Simulation summary

We ran DFT-r2SCAN on NiRh2Zn3 (space group P-3m1) and found that its total magnetic moment per atom is 0.00 μB per atom.
We ran DFT-r2SCAN on Y10Sn3Te3 (space group P-62m) and found that its total magnetic moment per atom is 0.19 μB per atom.
Experimentally, GdTiO3 (Pnma) has a saturation moment per atom of 1.16 μB (at high field, magnetization). When GdTiO3 (space group Pnma) is calculated with r2SCAN+U, the total magnetic moment per atom is 1.20 μB per atom.
When ZnFe2O4 (space group No. 74) is calculated with r2SCAN+U, the total magnetic moment per atom is 0.00 μB per atom.
We ran r2SCAN+rVV10 on CuSbS3 (space group No. 148) and found that its total magnetic moment per atom is 0.00 μB per atom.
When Sc3S4 (space group No. 220) is calculated with DFT-r2SCAN, the total magnetic moment per atom is 0.00 μB per atom.
We ran DFT-r2SCAN on TiPd5Si (space group No. 123) (remark: the magnetic order is undecided) and found that its total magnetic moment per atom is 0.00 μB per atom.
When AgScSeS (space group No. 156) is calculated with DFT-r2SCAN, the total magnetic moment per atom is 0.00 μB per atom.
We ran DFT-r2SCAN on Y5AgTe4 (space group No. 87) and found that its total magnetic moment per atom is 0.00 μB per atom.
When Ca4GaSi3 (space group Pmm2) is calculated with r2SCAN+rVV10, the total magnetic moment per atom is 0.00 μB per atom.
When ordered ZnTe0.75S0.25 (space group No. 31) is calculated with HSEsol, the total magnetic moment per atom is 0.00 μB per atom.
We ran DFT-r2SCAN on LaIn3N4 (space group Cm) and found that its total magnetic moment per atom is 0.00 μB per atom.
We ran DFT-r2SCAN on ThCr2Si2-type ScCo2Si2 and found that its total magnetic moment per atom is 0.00 μB per atom.
We ran r2SCAN+U on MgMnFeTaO6 (space group R3) and found that its total magnetic moment per atom is 0.00 μB per atom.
We ran DFT-r2SCAN on ThRu (space group No. 63) and found that its total magnetic moment per atom is 0.00 μB per atom.
We ran r2SCAN+U on Cu(ClO3)2 (space group No. 4) (remark: the magnetic order is undecided) and found that its total magnetic moment per atom is 0.11 μB per atom.
We ran DFT-r2SCAN on Zr4GeSb7 (space group No. 6) and found that its total magnetic moment per atom is 0.00 μB per atom.
When Sc2GeSe (space group No. 166) is calculated with DFT-r2SCAN, the total magnetic moment per atom is 0.00 μB per atom.
We ran rev-vdW-DF2 on GeSiTe3 (space group No. 162) and found that its total magnetic moment per atom is 0.00 μB per atom.
When Hf5TaFe6 (space group No. 65) is calculated with DFT-r2SCAN, the total magnetic moment per atom is 0.00 μB per atom.
We ran DFT-HSE06 on GaAlAsP (space group I212121) and found that its total magnetic moment per atom is 0.00 μB per atom.
When Sc4GaS3 (space group No. 65) is calculated with DFT-r2SCAN, the total magnetic moment per atom is 0.00 μB per atom.
We ran DFT-r2SCAN on Ca3Ag2Ga9 (space group No. 71) and found that its total magnetic moment per atom is 0.00 μB per atom.
We ran r2SCAN+U+rVV10 on FeBrCl (space group No. 36) and found that its total magnetic moment per atom is 0.00 μB per atom.
We ran r2SCANh on LaAsO4 (space group No. 88) and found that its total magnetic moment per atom is 0.00 μB per atom.
We ran r2SCAN+rVV10 on Ba4Sn9Bi3 (space group No. 194) and found that its total magnetic moment per atom is 0.00 μB per atom.
We ran r2SCAN+rVV10 on SiAs4Se8 (space group No. 216) and found that its total magnetic moment per atom is 0.00 μB per atom.
We ran DFT-r2SCAN on HgInAsSe (space group No. 160) and found that its total magnetic moment per atom is 0.00 μB per atom.
When SrLaIr (space group No. 11) is calculated with DFT-r2SCAN, the total magnetic moment per atom is 0.00 μB per atom.
We ran r2SCAN+rVV10 on CuMgInTe3 (space group No. 122) and found that its total magnetic moment per atom is 0.00 μB per atom.
When Cu2SnSeS2 (space group No. 36) is calculated with DFT-HSE06, the total magnetic moment per atom is 0.00 μB per atom.
When Hf3C2O (space group No. 71) is calculated with DFT-r2SCAN, the total magnetic moment per atom is 0.00 μB per atom.